[DFT (r2SCAN)] Zn2CoMn9N12 (zinc cobalt manganese nitride) (P-3m1, no. 164): volume = 9.1 Å³ per atom
[r2SCANh] TlPaO3 (thallium protactinium oxide) (Pm-3m, no. 221): volume = 16.7 Å³ per atom